{"compound": "YOsB2", "space_group": "Pnma, no. 62", "method": "r2SCAN meta-GGA", "formation energy [eV/atom]": -0.62}
{"compound": "Cu2HgO4", "space_group": "C2/m", "method": "r2SCAN meta-GGA", "formation energy [eV/atom]": -0.42}